[DD-PBE0 on HSE06 geometries] w-AlN, complex formed by a Hf-for-Al substitution and a Hf-for-Al substitution, charge -1, spin 1/2, about Cs symmetry, nucleus: Al with 4 N at 1.85 to 1.91 Å, 3.34 Å from the atom with the most spin, mean of 2 alike (remark: the isotropic part lacks core polarization): isotropic component of the aluminum-27 hyperfine interaction = 4.32 MHz, ²⁷Al anisotropic hyperfine constant b (A∥ = a + 2b) = 0.29 MHz